the H-loss channel forming B(OH)2⁻ in DEA to gaseous BH(OH)2 was studied in ωB97M-V//ωB97X-D3(BJ) (remark: not checked against measurements), where its reaction threshold energy from thermochemistry at 0 K equals 3.99 eV. Within PBEsol, the tetragonal P42/nmc phase of ZrO2 with La (3.12% of cation sites) and Al (3.12% of cation sites), charge-balanced by vacancies on 1.56% of the O sublattice (no applied stress, one SQS realization with cell contents Zr30LaAlO63) (remark: not checked against measurements) is found to have a shortest lattice parameter of the pseudocubic cell of 5.083 Å, a second-longest pseudocubic lattice parameter of 5.087 Å and a longest pseudocubic lattice parameter of 5.173 Å. Within ωB97M-V/SMD//B3LYP-D4, the second intermediate in the aqueous cleavage of the Ge-Ge bond of Ge(OH)2-Ge on an edge of a ten-atom cage cut from germanium and capped with H, as on a (100) face (a cluster model of germanium) by HF (3 further explicit waters, etchant at 1 mol/L, associative path; at this point: with the bond broken and a new group on the center) is found to have an IAO net charge q(Ge) of the central atom of 1.39 e, an IAO partial charge of the leaving germanium atom of -0.37 e and a Wiberg bond index of the newly formed Ge–F bond of 0.59. An In atom (bonded to 6 O; 3.88 Å from the defect) at interstitial H (charge +1; as a hydroxyl; nearest metals Zn at 2.3 Å, In at 2.5 Å, Zn at 2.6 Å, Ga at 2.6 Å and Zn at 2.8 Å) in amorphous InGaZnO4 (a-InGaZnO4) was studied in r2SCAN (remark: such values missed their lab check, which had only other elements; a learned potential made the glass), where its C_Q (e²qQ/h) of ¹¹⁵In equals -181 MHz and its electric field gradient asymmetry parameter equals 0.62. the (111)-oriented NiSi2–O–NiSi2 sandwich with Si-terminated CaF2-structure leads and 8 interlayer atoms per nm² (stack order from bottom to top, close-packed directions parallel, twin-related electrodes) was studied in PBEsol + Landauer transport (remark: the same calculation in r2SCAN missed its lab check on sharp joins of pure metals; an idealized interface), where its AR equals 16.0 fΩ m², its mean reflection coefficient for electrons equals 90.7 % and its specific Landauer conductance (per unit area) equals 0.05685 ×10¹⁵ S/m². a ferromagnetic Co(0001) slab with one Mo-for-Co substitution 4.0 Å below the surface was studied in r2SCAN+rVV10 on rescaled rev-vdW-DF2 geometries (remark: the same calculation in rev-vdW-DF2 missed its lab check on pure metals), where its substitution energy ΔE_sub (Mo source: solid Mo, Co sink: bulk ferromagnetic Co) equals 1.22 eV. SiN adsorbed on the Mo (110) facet was studied in rev-vdW-DF2 (remark: this method missed its lab check), where its ΔE_f (vs. NH3(g), SiH4(g), H2(g)) equals -1.69 eV. Within r2SCAN+rVV10, polar orthorhombic (Pca21) ZrO2 with Ce on 6.25% of the cation sites ((111) film at +1% biaxial strain, one quasi-random Zr30Ce2O64 cell, single domain, axis 1 the long one and 3 along the polarization as counted from fluorite) (remark: not checked against measurements) is found to have a C11 of 331 GPa, a C22 of 373 GPa, a C33 of 365 GPa, a C23 of 122 GPa, a C13 of 97 GPa and a C12 of 127 GPa. Within ωB97M(2)//PBE0-D3(BJ), the gas-phase reaction vtms → Si(CH2)(CH3)(CHCH2) + CH4 (vtms: vinyltrimethylsilane, SiC5H12) (remark: the same calculation in ωB97M-V missed its lab check on main-group barriers) is found to have an activation enthalpy ΔH‡ at 298 K, one step of 373.0 kJ mol⁻¹. Within scalar-relativistic r2SCAN, a single gas-phase pair of neutral Se and Rb atoms (Se → Rb (at rest), vs. E_lab, classical scattering on the repulsive part of V(r), lowest state found) (remark: not checked against measurements) is found to have a nuclear contribution to the stopping cross section at 192 eV of 449 eV Å², a nuclear contribution to the stopping cross section at 577 eV of 807 eV Å², a nuclear contribution to the stopping cross section at 1924 eV of 1410 eV Å² and a nuclear contribution to the stopping cross section at 5772 eV of 2230 eV Å². Within LDA, rock salt Al0.67Sc0.33N with In on 2.08% of the cation sites (stress-free, one quasi-random Al31Sc16InN48 cell) (remark: the same calculation in r2SCAN+rVV10 missed its lab check) is found to have an energy relative to the wurtzite phase of 19.9 meV per formula unit. Within LAK on r2SCAN geometries, an O atom (bonded to 4 In; 3.52 Å from the defect) at interstitial H (charge -1; as a hydroxyl; nearest metals In at 2.6 Å, In at 2.7 Å, In at 2.8 Å, In at 2.9 Å and In at 2.9 Å) in amorphous In2O3 (remark: such values missed their lab check; a learned potential made the glass; it may ionize in a larger cell; metals trap two of the electrons, and in HSE06 such forms are almost never as stable as charge +1; includes a lasting rearrangement of the glass) is found to have a ¹⁷O C_Q of -2.92 MHz.